r2SCAN meta-GGA predicts that Au3AgMg4 [#166] has an energy width ΔE of the hyperbolic window of 0.00 eV and a ⟨ε_2^inter⟩ (800–2500 nm) of 30. r2SCAN with spin–orbit coupling gives Li2BrCl [#115] a valence-band Δ_SO of 0.41 eV, an energy separation of the spin-split valence bands of 0.00 meV and an energy separation of the spin-split conduction bands of 0.00 meV. r2SCAN+U predicts that Na2Co(NO3)4 [P21/c] has a cobalt 3d occupation number per atom of 7.2, an occupied Co 3d band center relative to the valence band maximum of -2.30 eV, a nitrogen 2p occupation number per atom of 1.8, an occupied N 2p band center relative to the valence band maximum of -7.91 eV, an oxygen 2p occupation number per atom of 4.5 and an occupied O 2p band center relative to the valence band maximum of -3.38 eV. r2SCAN meta-GGA predicts that HfVCu2Ge4 [P4mm] has an absolute value of the spin moment μ_S at the V site (SOC included) of 0.15 Bohr magnetons and a net μ_spin (SOC) of 0.10 μB per formula unit. r2SCAN meta-GGA gives TiHfRbN3 [#63] an electric field gradient V_zz at Rb of 12.4 ×10²¹ V/m², a rubidium electric field gradient (EFG) asymmetry parameter of 0.01, a size of the Rb NMR quadrupolar coupling C_Q of 40.1 MHz, a highest pure quadrupole resonance frequency of rubidium of 20.0 MHz, an electric field gradient V_zz at Hf of 10.9 ×10²¹ V/m² and a hafnium electric field gradient (EFG) asymmetry parameter of 0.14. r2SCAN meta-GGA gives Ga2CuLiS4 [#82] a minimum gallium–sulfur bond distance d_min of 2.29 Å, a minimum copper–sulfur bond distance d_min of 2.31 Å and a minimum lithium–sulfur bond distance d_min of 2.38 Å. r2SCAN meta-GGA gives NbCuS3 [#62] a shear modulus of 26.0 GPa, a Young modulus of 65.7 GPa, a Poisson's ratio σ of 0.26, a density of 4.20 g/cc, a bulk modulus (K) of 44.0 GPa and an A^U of 0.92. r2SCAN meta-GGA predicts that Rb2MgH2F2 [I4/mmm] has a V/N of 16.3 Å^3/atom.